- La2Pd4CuGe3 (space group P-4m2): r2SCAN meta-GGA CIELAB lightness L* 74, redness (a*) 0.00, b* coordinate in CIELAB colour space 2, C*_ab 2